Compound	Space group	System	Theory	Remark	HSE06-calculated migration energy E_m of Cu_i along the easiest route [eV]
orthorhombic V3Si2O8	Cmce, #64	-	HSE06 (on a learned potential's structures, which DFT didn't relax again where its forces were small, with any size correction from that potential's own relaxations, and in HSE06's lattice)	-	1.30
ScWO4	Cmmm	-	a search for hops corrected in HSE06 (with a learned potential, which alone relaxed some or all structures)	-	0.366
NiGeTeO6	P-31c	-	HSE06 (on a learned potential's structures, which DFT didn't relax again where its forces were small, with any size correction from that potential's own relaxations, and in HSE06's lattice)	here with no correction for the supercell's size	0.264
SrV2O6	Pnma	-	HSE06 (on a learned potential's structures, which DFT didn't relax again where its forces were small, with any size correction from that potential's own relaxations, and in HSE06's lattice)	-	0.571
hexagonal ScNbN2	P6_3/mmc, #194	ion: Cu, by: interstitial, directions: 1	HSE06 (on a learned potential's structures, which DFT didn't relax again where its forces were small, with any size correction from that potential's own relaxations, and in HSE06's lattice)	-	1.26
LaY3O6	Ia-3	-	HSE06 (on a learned potential's structures, which DFT didn't relax again where its forces were small, with any size correction from that potential's own relaxations, and in HSE06's lattice)	-	1.118
calcite-type vanadium borate	R-3c, #167	-	HSE06 (on a learned potential's structures, which DFT didn't relax again where its forces were small, with any size correction from that potential's own relaxations, and in HSE06's lattice)	-	0.639
sinhalite (MgAlBO4)	-	-	HSE06 (on a learned potential's structures, which DFT didn't relax again where its forces were small, with any size correction from that potential's own relaxations, and in HSE06's lattice)	-	0.57
titanite-type CaTiGeO5	P2_1/c, #14	-	HSE06 (on a learned potential's structures, which DFT didn't relax again where its forces were small, with any size correction from that potential's own relaxations, and in HSE06's lattice)	-	1.194
monoclinic Ca2Ti3O8	C2/m, #12	-	a search for hops corrected in HSE06 (with a learned potential, which alone relaxed some or all structures)	here with no correction for the supercell's size	0.572
monoclinic Ca2V3O8	C2/m, #12	-	HSE06 (on a learned potential's structures, which DFT didn't relax again where its forces were small, with any size correction from that potential's own relaxations, and in HSE06's lattice)	-	0.478
orthorhombic Ba2Sc2O5	Pbam, #55	-	HSE06 (on a learned potential's structures, which DFT didn't relax again where its forces were small, with any size correction from that potential's own relaxations, and in HSE06's lattice)	-	1.584
monoclinic Hf2TiO6	C2/m, #12	-	a search for hops corrected in HSE06 (with a learned potential, which alone relaxed some or all structures)	here with no correction for the supercell's size	0.7
orthorhombic Fe3BO6	Pnma, #62	-	a search for hops corrected in HSE06 (with a learned potential, which alone relaxed some or all structures)	here with no correction for the supercell's size	0.925
rhombohedral Sc6NpO12	R-3, #148	-	a search for hops corrected in HSE06 (with a learned potential, which alone relaxed some or all structures)	-	0.839
monoclinic Ga3AlN4	Pm, #6	-	a search for hops corrected in HSE06 (with a learned potential, which alone relaxed some or all structures)	-	0.728
brownmillerite Sr2In2O5	Ima2	-	HSE06 (on a learned potential's structures, which DFT didn't relax again where its forces were small, with any size correction from that potential's own relaxations, and in HSE06's lattice)	here with no correction for the supercell's size	0.376
trigonal Ba6Ca2Ru3TaO18	P3m1, #156	-	a search for hops corrected in HSE06 (with a learned potential, which alone relaxed some or all structures)	-	1.722
γ-Ca2SiO4	Pnma	-	a search for hops corrected in HSE06 (with a learned potential, which alone relaxed some or all structures)	-	0.229
NaCaMgFeSi4O12	C2	-	a search for hops corrected in HSE06 (with a learned potential, which alone relaxed some or all structures)	-	1.14
rhombohedral gallium ferrite	R-3, #148	ion: Cu, by: interstitial, directions: 1	HSE06 (on a learned potential's structures, which DFT didn't relax again where its forces were small, with any size correction from that potential's own relaxations, and in HSE06's lattice)	here with no correction for the supercell's size	1.178
orthorhombic Ga4Sb2O9	Pbam, #55	-	a search for hops corrected in HSE06 (with a learned potential, which alone relaxed some or all structures)	-	1.138
orthorhombic ZnGaAlO4	Imma, #74	-	HSE06 (on a learned potential's structures, which DFT didn't relax again where its forces were small, with any size correction from that potential's own relaxations, and in HSE06's lattice)	-	0.441
trigonal SrGe4O9	P321, #150	-	a search for hops corrected in HSE06 (with a learned potential, which alone relaxed some or all structures)	here with no correction for the supercell's size	1.128
columbite-type magnesium metavanadate	-	-	HSE06 (on a learned potential's structures, which DFT didn't relax again where its forces were small, with any size correction from that potential's own relaxations, and in HSE06's lattice)	here with no correction for the supercell's size	0.916
monoclinic potassium tetratitanate	C2/m, #12	-	HSE06 (on a learned potential's structures, which DFT didn't relax again where its forces were small, with any size correction from that potential's own relaxations, and in HSE06's lattice)	-	0.632
monoclinic YDS	P2_1/c, #14	-	a search for hops corrected in HSE06 (with a learned potential, which alone relaxed some or all structures)	-	0.644
tetragonal Ba3GeO5	I4/mcm, #140	ion: Cu, by: interstitial, directions: 1	a search for hops corrected in HSE06 (with a learned potential, which alone relaxed some or all structures)	here with no correction for the supercell's size	0.536
MgZrO3	R-3	ion: Cu, by: interstitial, directions: 1	HSE06 (on a learned potential's structures, which DFT didn't relax again where its forces were small, with any size correction from that potential's own relaxations, and in HSE06's lattice)	-	1.362
tetragonal BaLa2PtO5	P4/mbm, #127	-	a search for hops corrected in HSE06 (with a learned potential, which alone relaxed some or all structures)	-	0.801
cubic hafnium pyrovanadate	Pa-3, #205	-	a search for hops corrected in HSE06 (with a learned potential, which alone relaxed some or all structures)	-	0.25
tetragonal tribarium silicate	I4/mcm, #140	-	a search for hops corrected in HSE06 (with a learned potential, which alone relaxed some or all structures)	here with no correction for the supercell's size	0.853